First-principles data

[derived from the RPA on a second structure type (on r2SCAN's orbitals)] AlN in F-43m, type: rock salt: absolute RPA energy difference from the rock-salt structure = 125 meV/atom
[derived from the RPA on a second structure type (on r2SCAN's orbitals)] MgPo (magnesium polonide) in F-43m, no. 216, type: rock salt: absolute RPA energy difference from the rock-salt structure = 45 meV/atom